LAK on r²SCAN geometries predicts that an O atom (of a hydroxyl; neighbours Ga at 1.84 Å (which has 4 O), In at 2.13 Å (5 O); H at 1.055 Å; 1.05 Å from the defect) at an O vacancy holding two H (charge +2; as one H on metal and a hydroxyl; the missing O was bonded to 3 In; nearest metals In at 2.0 Å, In at 2.1 Å, In at 2.3 Å, Zn at 3.1 Å and In at 3.2 Å) in InGaZnO4 with an amorphous structure (remark: such values missed their lab check; a learned potential made the glass) has a NQCC C_Q for ¹⁷O of 5.51 MHz and an asymmetry ηQ of the quadrupole coupling tensor of 0.08.